crystal; case; method; remark; log10 of the prefactor of the reaction from the adsorbed state in s⁻¹ (250 °C); log10 of the rate constant of the reaction from the adsorbed state in s⁻¹ (250 °C)
clean Ru(0001); "reaction SiH3(NiPr2) → SiH2(NiPr2)* + H* (SiH3(NiPr2) = (diisopropylamino)silane) at a full inhibitor layer of aniline (bound by aniline → C6H6N* + ½ H2; 1.9 per nm²), 1.57 nm² supercell, gas pressure 10 Pa"; transition-state theory on r²SCAN+rVV10; "not checked against measurements; with estimated vibrations"; 13.1; 13.0
amorphous HfO2 with 6.7 OH per nm²; "reaction O-[C5H13O2Si]* + Hf(NEtMe)4 → O-Hf(NEtMe)3* + [C5H13O2Si]NEtMe* (Hf(NEtMe)4 = tetrakis(ethylmethylamido)hafnium) at a full inhibitor layer of trimethoxy(propyl)silane (bound by Si(nPr)(OMe)3 + H* → SiC5H13O2* + CH4O; 2.5 per nm²), less one molecule per cell,, 1.19 nm² cell, gas at 10 Pa"; transition-state theory on r²SCAN+rVV10; "not checked against measurements; an unconfirmed saddle; crowded by its periodic images; one patch of a glass that a learned potential made; with estimated vibrations"; 10.1; -6.9